formula  symmetry  functional  remark  result
In4Al3P5As2  R3m  PET-MAD-S 1.6 (machine-learned potential)  -  K0 67 GPa
Co2AgCu  P4mm  HISS  -  average DOS within approximately ±0.2 eV of the Fermi level 0.200 states/eV per atom; DOS spin polarization near EF -0.77 %; largest on-site spin moment 2.292 Bohr magnetons
VPt  P4/nmm  PET-OMat-S (machine-learned potential)  -  ΔEf -0.41 eV atom⁻¹
CrC  Fm-3m  LDA  doubtful  longitudinal wave speed cL in a polycrystal 9.749 km s⁻¹; aggregate shear-wave velocity VS 5.240 km s⁻¹; elastic Debye temperature θD 868.4 K